First-principles data

Q: What does r2SCAN give for orthorhombic Co2SmP2 (Pnma, orthorhombic)?
A: The modulus of rigidity is 73 GPa and the Young's modulus of elasticity is 190 GPa.

Q: What does r²SCAN+rVV10 give for Al5Sb3Te3 (I212121)?
A: The modulus of rigidity is 25 GPa and the Young's modulus of elasticity is 62 GPa.

Task: estimate the r2SCAN result for trigonal Os2Re2ZrY (P3m1, trigonal).
Answer: modulus of rigidity 60 GPa and Young's modulus of elasticity 165 GPa

Q: What does r²SCAN+rVV10 give for Sc2Si2Te3S3 (P1)?
A: The modulus of rigidity is 17 GPa and the Young's modulus of elasticity is 41 GPa.

Task: estimate the r2SCAN result for cubic Sr3P2 (Ia-3, cubic).
Answer: modulus of rigidity 15 GPa and Young's modulus of elasticity 39 GPa

Q: What does r2SCAN give for monoclinic NiFeP6 (C2/m, monoclinic)?
A: The modulus of rigidity is 120 GPa and the Young's modulus of elasticity is 284 GPa.

Task: estimate the r2SCAN result for triclinic Zn2Ta9 (P-1, triclinic).
Answer: modulus of rigidity 53 GPa and Young's modulus of elasticity 145 GPa

Q: What does r2SCAN give for cubic Zr2Sc6C7 (Fm-3m, cubic)?
A: The modulus of rigidity is 103 GPa and the Young's modulus of elasticity is 253 GPa.

Q: What does r2SCAN give for trigonal ZnMg2Te3O12 (P-31m, trigonal)?
A: The modulus of rigidity is 63 GPa and the Young's modulus of elasticity is 160 GPa.

Task: estimate the r2SCAN result for Y17Zr20N40 (R3m).
Answer: modulus of rigidity 119 GPa and Young's modulus of elasticity 295 GPa

Q: What does r2SCAN give for tetragonal FeMo17Si36 (P4/mmm, tetragonal)?
A: The modulus of rigidity is 188 GPa and the Young's modulus of elasticity is 437 GPa.

Task: estimate the r2SCAN result for monoclinic Mo4W5Ta3 (C2/m, monoclinic).
Answer: modulus of rigidity 129 GPa and Young's modulus of elasticity 334 GPa